{"formula": "Mo2Pt3Pd", "sg": "Pmm2, No. 25", "xc": "EAM (force field)", "atomic volume [Å³/atom]": 15.4}
{"formula": "K4ZnAs2", "sg": "R-3m, No. 166", "xc": "PET-MAD-S 1.6 (machine-learned potential)", "C44 [GPa]": 5.65, "νH": 0.277, "polycrystalline longitudinal elastic wave velocity vl [km s⁻¹]": 3.494, "polycrystalline transverse sound velocity [km s⁻¹]": 1.941, "Debye temperature ΘD from the average sound velocity [K]": 194.6}
{"formula": "ZnF2", "sg": "Pbcn, No. 60", "xc": "GGA-PBE", "total energy with respect to the rutile-type structure [meV per atom]": 6.10}
{"formula": "MnPSe3", "sg": "C2/m, No. 12", "case": "same cell size and shape as MnPS3", "xc": "HSE", "magnetic moment per atom [μB/atom]": 0.00}
{"formula": "2H-WSe2", "sg": "P6_3/mmc, No. 194", "case": "+2% (0001) biaxial strain", "xc": "GFN1-xTB (tight binding)", "lowest optical-branch frequency at the BZ center (negative for an imaginary mode) [1/cm]": 21.16}
{"formula": "CrBC", "sg": "P-6m2", "xc": "DFT-LDA", "theoretical Eg [eV]": 0.00}
{"formula": "SnS2", "sg": "I-42d", "xc": "PET-OMAD-S+D3(BJ) (machine-learned potential)", "bulk modulus B0 [GPa]": 24, "observed": "SnS2 (P-3m1): bulk modulus 27.9 GPa"}
{"formula": "ordered Ba0.5Ca0.5Zr0.5Ti0.5O3", "sg": "F-43m, No. 216", "xc": "GGA-PBEsol", "lowest optical-branch frequency at the BZ center (negative for an imaginary mode) [1/cm]": -163.8, "mean electronic dielectric constant ε∞": 5.537}
{"formula": "ordered In0.5Ga0.5S0.375Se0.625", "sg": "P3m1, No. 156", "xc": "PBE+D3", "theoretical smallest valence-to-conduction band gap at the same k-point [eV]": 0.604}
{"formula": "VB2", "sg": "P6/mmm, No. 191", "case": "same cell size and shape as TaB2", "xc": "PET-OMat-S (machine-learned potential)", "C44 [GPa]": 105.5, "νH": 0.106, "polycrystalline longitudinal elastic wave velocity vl [km s⁻¹]": 8.461, "polycrystalline transverse sound velocity [km s⁻¹]": 5.619, "Debye temperature ΘD from the average sound velocity [K]": 872.7, "observed": "unstrained VB2 (P6/mmm): Debye temperature 693 K (calorimetric, low temperature, acoustic modes only convention, low-temperature heat capacity)"}
{"formula": "SbBN2", "sg": "R3, No. 146", "xc": "PBE+D3(BJ)", "ρ [g cm⁻³]": 4.329, "mean distance to the closest neighbouring atom [angstrom]": 1.609, "lattice parameter a [angstrom]": 4.810, "cell length c [angstrom]": 27.67, "Sb-site bond length averaged over the 3 nearest neighbours [angstrom]": 2.056}
{"formula": "V3GeTe5Se", "sg": "Fmm2", "xc": "GGA-PBE", "atomic volume [Å³/atom]": 20.9}